r²SCAN predicts that BaLaGa4 (Immm) has a field gradient Vzz (Ba) of 6.03 ×10²¹ V/m², a field gradient's asymmetry (Ba) of 0.70, a quadrupole coupling size (Ba) of 34.4 MHz, a highest NQR line (Ba) of 18.5 MHz, a field gradient Vzz (La) of -5.14 ×10²¹ V/m² and a field gradient's asymmetry (La) of 0.33.

r²SCAN+rVV10 gives Ga1 La1 Se2 (C2) a field gradient Vzz (La) of 2.30 ×10²¹ V/m², a field gradient's asymmetry (La) of 0.18, a quadrupole coupling size (La) of 11.5 MHz, a highest NQR line (La) of 2.45 MHz, a field gradient Vzz (Ga) of -7.65 ×10²¹ V/m² and a field gradient's asymmetry (Ga) of 0.42.

r²SCAN gives Co6 Fe1 Ga5 (Cmmm) a field gradient Vzz (Fe) of -0.73 ×10²¹ V/m² and a field gradient's asymmetry (Fe) of 0.78.

r²SCAN gives Ag4 Ca1 Sb2 (R$\bar{3}$m) a field gradient Vzz (Ca) of -0.16 ×10²¹ V/m², a field gradient's asymmetry (Ca) of 0.00, a quadrupole coupling size (Ca) of 0.161 MHz, a highest NQR line (Ca) of 0.035 MHz, a field gradient Vzz (Sb) of 3.55 ×10²¹ V/m² and a field gradient's asymmetry (Sb) of 0.00.

r²SCAN+rVV10 predicts that Rb2MgTiS4 (I-4) has a field gradient Vzz (Mg) of 1.66 ×10²¹ V/m², a field gradient's asymmetry (Mg) of 0.00, a quadrupole coupling size (Mg) of 8.01 MHz, a highest NQR line (Mg) of 2.40 MHz, a field gradient Vzz (Ti) of 2.53 ×10²¹ V/m² and a field gradient's asymmetry (Ti) of 0.00.

r²SCAN gives La1 Ni2 Sc1 Sn2 (P$\bar{3}$m1) a field gradient Vzz (La) of -4.86 ×10²¹ V/m², a field gradient's asymmetry (La) of 0.00, a quadrupole coupling size (La) of 24.2 MHz, a highest NQR line (La) of 5.19 MHz, a field gradient Vzz (Sc) of 1.50 ×10²¹ V/m² and a field gradient's asymmetry (Sc) of 0.00.

r²SCAN+rVV10 predicts that Ge1 Na2 Se4 U1 (P2/m) has a field gradient Vzz (Ge) of 1.56 ×10²¹ V/m², a field gradient's asymmetry (Ge) of 0.59, a quadrupole coupling size (Ge) of 7.39 MHz and a highest NQR line (Ge) of 1.20 MHz.

r²SCAN gives Ga1 Ge1 Pt1 Sc1 (Cmc2$_1$) a field gradient Vzz (Sc) of 1.90 ×10²¹ V/m², a field gradient's asymmetry (Sc) of 0.94, a quadrupole coupling size (Sc) of 10.1 MHz, a highest NQR line (Sc) of 1.96 MHz, a field gradient Vzz (Ga) of 3.92 ×10²¹ V/m² and a field gradient's asymmetry (Ga) of 0.64.

r²SCAN+U predicts that Cu1 Mn1 O6 Rh1 (C2/c) has a field gradient Vzz (Cu) of -17.3 ×10²¹ V/m², a field gradient's asymmetry (Cu) of 0.10, a quadrupole coupling size (Cu) of 92.0 MHz, a highest NQR line (Cu) of 46.1 MHz, a field gradient Vzz (Mn) of 2.15 ×10²¹ V/m² and a field gradient's asymmetry (Mn) of 0.15.

r²SCAN predicts that Au2 Ca1 Sc1 (P4/mmm) has a field gradient Vzz (Ca) of 1.72 ×10²¹ V/m², a field gradient's asymmetry (Ca) of 0.00, a quadrupole coupling size (Ca) of 1.69 MHz, a highest NQR line (Ca) of 0.363 MHz, a field gradient Vzz (Sc) of -1.49 ×10²¹ V/m² and a field gradient's asymmetry (Sc) of 0.00.

r²SCAN gives Al1 O6 Sr2 Ta1 (P4/mmm) a field gradient Vzz (Sr) of 1.81 ×10²¹ V/m², a field gradient's asymmetry (Sr) of 0.00, a quadrupole coupling size (Sr) of 13.3 MHz, a highest NQR line (Sr) of 2.22 MHz, a field gradient Vzz (Al) of 0.50 ×10²¹ V/m² and a field gradient's asymmetry (Al) of 0.00.

r²SCAN gives Hf2CoPdCu2Al2 (P-4m2) a field gradient Vzz (Al) of -0.31 ×10²¹ V/m², a field gradient's asymmetry (Al) of 0.30, a quadrupole coupling size (Al) of 1.11 MHz and a highest NQR line (Al) of 0.327 MHz.

r²SCAN predicts that Cu2 Se2 Sr1 (P$\bar{3}$m1) has a field gradient Vzz (Sr) of -1.50 ×10²¹ V/m², a field gradient's asymmetry (Sr) of 0.00, a quadrupole coupling size (Sr) of 11.1 MHz, a highest NQR line (Sr) of 1.85 MHz, a field gradient Vzz (Cu) of 1.06 ×10²¹ V/m² and a field gradient's asymmetry (Cu) of 0.00.

r²SCAN gives Au4 Ca2 In1 Zn3 (P$\bar{4}$m2) a field gradient Vzz (Ca) of 1.38 ×10²¹ V/m², a field gradient's asymmetry (Ca) of 0.07, a quadrupole coupling size (Ca) of 1.36 MHz, a highest NQR line (Ca) of 0.291 MHz, a field gradient Vzz (In) of -7.34 ×10²¹ V/m² and a field gradient's asymmetry (In) of 0.00.

r²SCAN+U gives Sr2CePuO6 (P21/c) a field gradient Vzz (Sr) of -5.79 ×10²¹ V/m², a field gradient's asymmetry (Sr) of 0.44, a quadrupole coupling size (Sr) of 42.7 MHz and a highest NQR line (Sr) of 7.01 MHz.

r²SCAN+rVV10 gives Cs2 Se1 Te2 Ti1 (P$\bar{1}$) a field gradient Vzz (Ti) of 3.82 ×10²¹ V/m², a field gradient's asymmetry (Ti) of 0.09, a quadrupole coupling size (Ti) of 22.8 MHz, a highest NQR line (Ti) of 4.89 MHz, a field gradient Vzz (Se) of 3.00 ×10²¹ V/m² and a field gradient's asymmetry (Se) of 0.91.